Interstitial Ca in Ca2Pt3O8 [R-3m] was studied in r2SCAN with HSE06 band edges (remark: further charges may be stable), where its ZPL of the conduction-band-to-defect transition (initial charge state +1) equals 1.82 eV, its Franck–Condon shift for electron capture at charge +1 equals 0.34 eV, its mean phonon energy ħω for electron capture at q = +1 equals 65 meV, its lower bound on the HR factor for electron capture at charge +1 equals 5.2, its classical barrier for nonradiative electron capture in the +1 charge state equals 1.62 eV and its free-to-bound emission peak (radiative electron capture, initial q = +1) equals 1.48 eV.
Within r2SCAN with HSE06 band edges, a missing Ba atom in BaSi4O9 [P321] (remark: further charges may be stable) is found to have a ZPL of the conduction-band-to-defect transition (initial charge state -1) of 4.43 eV, a Franck–Condon shift for electron capture at charge -1 of 1.58 eV, a mean phonon energy ħω for electron capture at q = -1 of 84 meV, a lower bound on the HR factor for electron capture at charge -1 of 18.9, a classical barrier for nonradiative electron capture in the -1 charge state of 1.28 eV and a free-to-bound emission peak (radiative electron capture, initial q = -1) of 2.85 eV.
A missing Ti atom in Ti3O3N2 [Cmcm] (4c lattice site at (0, 0.2, 0.25) in reduced coordinates) was studied in r2SCAN with HSE06 band edges (remark: further charges may be stable), where its zero-phonon line for hole capture in charge state 0 equals 1.60 eV, its dFC (hole capture, initial charge state 0) equals 0.93 eV, its mean energy of the phonons coupled to hole capture by a centre of charge 0 equals 69 meV, its lower bound on the Huang–Rhys factor S for hole capture in charge state 0 equals 13.5, its classical NMP hole-capture barrier (initial charge state 0) equals 0.12 eV and its emission peak energy for radiative hole capture in charge state 0 equals 0.67 eV.
Within r2SCAN with HSE06 band edges, C-site W in 3C-SiC (remark: further charges may be stable) is found to have a zero-phonon line for hole capture in charge state +1 of 1.23 eV, a dFC (hole capture, initial charge state +1) of 0.34 eV, a mean energy of the phonons coupled to hole capture by a centre of charge +1 of 65 meV, a classical NMP hole-capture barrier (initial charge state +1) of 0.58 eV, an emission peak energy for radiative hole capture in charge state +1 of 0.89 eV and a PL FWHM (300 K, hole capture, initial charge +1) of 0.38 eV.